Simulation summary

formula, space group, system, functional, remark, result
ZnMo2O4, "Fd-3m, #227", "(100) face, outermost layer Mo2O4, subsurface Zn, from the bulk band edges", HSE06, -, electron affinity (EA) 1.76 eV
SrSc2(SeO3)4, "P-1, #2", "N replacing O (N_{O}), site 2i at 0.28 0.02 0.68", r2SCAN with HSE06 band edges, -, 0–0 transition energy for electron capture starting from charge state 0 3.80 eV; Franck–Condon shift for electron capture at charge 0 1.18 eV; mean phonon energy ħω for electron capture at q = 0 56 meV; classical electron capture barrier ΔEb (initial charge 0) 1.45 eV; PL band maximum ħω_max for radiative capture of a CBM electron in charge state 0 2.62 eV; PL band width W(300 K) for electron capture by the 0 state 0.68 eV
PrPt, "Cmcm, #63", "(110) face, outermost layer Pr, subsurface Pt", r2SCAN, -, surface energy σ 1.22 J/m^2
alpha-Al2O3, -, Si–Zn defect pair (Si_{Al}–Zn_{Al}), HSE06, some electrons of Si_Al–Zn_Al(-4) may be the host's own; Si_Al–Zn_Al(-4) may not be converged, (2-/4-) charge transition level above the VBM 8.09 eV; (2-/4-) charge transition level below the CBM 0.01 eV
half-Heusler YPdSb, -, "(111) face, outermost layer Y, subsurface Pd, from the bulk band edges", r2SCAN, -, electron affinity (EA) 2.73 eV
BaTi2O5, Pnma, "(100) surface, ending in Ba over O and O", r2SCAN, -, outward relaxation of surface Ba atoms relative to the slab center -0.53 angstrom
NaRhZrO4, Imma, Zr vacancy, r2SCAN with HSE06 band edges, -, zero-phonon transition energy for hole capture by the q = -3 defect 1.94 eV; reorganisation energy λ for hole capture by a centre of charge -3 0.49 eV; average phonon energy ⟨ħω⟩ for hole trapping at a defect of charge -3 54 meV; lower bound on the Huang–Rhys factor S for hole capture in charge state -3 9.1; classical energy barrier for hole capture by multiphonon emission at charge -3 1.06 eV; luminescence peak if a centre of charge -3 captures a hole radiatively 1.45 eV
SnO2, -, "interstitial Li (Li_{i}) diffusion, rutile, charge state +1", RPA+ on HSE06's orbitals, this method missed its lab check, ΔEm ([0 0 1] direction) 0.13 eV
Na2LuMoO4(PO4), Ibca, "F on O's site, site 16f at 0.04 0.13 0.77, in the growth that favours it most", r2SCAN with HSE06 band edges, -, "formation energy (charge +1, Fermi level at VBM) -2.58 eV; formation energy (charge 0, Fermi level at VBM) 1.39 eV; formation energy (charge -1, Fermi level at VBM) 6.40 eV"
MnTiSe4, "C2/m, #12", -, r2SCAN+rVV10, -, net moment μ_net of the free-standing layer 3.06 μB per formula unit; vertical distance between the top and bottom atoms of a layer 3.02 angstrom; interlayer d-spacing of the bulk 6.00 angstrom; closest interlayer contact distance 3.61 angstrom
Sb4SiTe7, P-3m1, "(0001) surface, ending in Te over Sb, Te and Si, from the bulk band edges", r2SCAN+rVV10, -, VBM depth below vacuum 4.46 eV
Bi2TeO6, "P2_1/c, #14", "missing Bi atom (V_{Bi}), in equilibrium with the phases into which the crystal would decompose", r2SCAN with HSE06 band edges, -, formation energy with the Fermi level at midgap 0.98 eV
MgZnSe2, "P-4m2, #115", "single Mg ↔ Zn site swap, charge: 0", r2SCAN+rVV10, -, formation energy of a close antisite pair -0.06 eV
monoclinic HfO2, "P2_1/c, #14", Nb–vacancy defect pair (Nb_{Hf}–V_{Hf}), HSE06, Nb_Hf–v_Hf(-4) may not be converged; Nb_Hf–v_Hf can rearrange into a lower defect; v_Hf(-4) may not be converged, binding energy for Nb_{Hf}^{0} + V_{Hf}^{4-} → (Nb_{Hf}-V_{Hf})^{4-} (positive means attraction) 0.42 eV
wurtzite ZnO, P63mc, Cu on Zn's site next to Ga on Zn's site, HSE06, -, binding energy for Fermi energy at the valence band edge (positive means attraction) -0.11 eV; binding energy for Fermi energy at mid-gap (positive means attraction) 0.08 eV; binding energy for Fermi energy at the conduction band edge (positive means attraction) 0.33 eV; binding energy for neutral defects (positive means attraction) 0.33 eV
InGaZnO4, P2/m, "Al on Ga's site next to a vacancy of Ga, an ordered alloy", HSE06, the host may rearrange around Al_Ga–v_Ga(0); Al_Ga–v_Ga can rearrange into a lower defect; the host may rearrange around v_Ga(0); v_Ga can rearrange into a lower defect, binding energy for Al_{Ga}^{0} + V_{Ga}^{0} → (Al_{Ga}-V_{Ga})^{0} (positive means attraction) 0.04 eV
AgBiCr2O8, "I-4, #82", native O interstitial (O_{i}), HSE06, "By its imaginary polar vibration the perfect crystal would distort at 0 K, and these numbers are for the undistorted form", (2+/1+) charge transition level above the VBM 0.58 eV; (2+/1+) charge transition level below the CBM 1.97 eV; (1+/0) charge transition level above the VBM 1.02 eV; (1+/0) charge transition level below the CBM 1.52 eV; (0/2-) charge transition level above the VBM 1.69 eV; (0/2-) charge transition level below the CBM 0.85 eV
CaRh2Sn2, "P4/nmm, #129", "(001) face, outermost layer half a plane of Ca, subsurface Sn", r2SCAN, -, work function φ 3.13 eV
CrN, "Immm, #71", "(011) face, outermost layer half a plane of N, subsurface Cr", r2SCAN, -, outward relaxation of surface N atoms relative to the slab center -0.23 angstrom
Co2(TeO3)F2, "Pnma, #62", "(010) face, outermost layer half a plane of TeO, subsurface O, from the bulk band edges", r2SCAN+U, -, VBM depth below vacuum 5.78 eV
LaBiO4, "C2/c, #15", "(010) face, outermost layer 2 O, subsurface La", r2SCAN, -, outward relaxation of surface O atoms relative to the slab center -0.08 angstrom
C38-type MnAlGe, -, "neutral missing Mn atom (V_{Mn}), Mn-rich", r2SCAN, -, unrelaxed defect formation energy 0.93 eV; total magnetic moment change ΔM -1.9 μB
zinc-blende CdSe, F-43m, Sm on Cd's site, HSE06, 4f levels left out, (1+/0) charge transition level above the VBM 1.51 eV; (1+/0) charge transition level below the CBM 0.01 eV
CuAu-type InGaAs2, -, As on the In site (As_{In}), r2SCAN+rVV10 with HSE06 band edges, further charges may be stable, (2+/1+) charge transition level above the VBM 0.23 eV; (2+/1+) charge transition level below the CBM 0.47 eV; (1+/0) charge transition level above the VBM 0.59 eV; (1+/0) charge transition level below the CBM 0.12 eV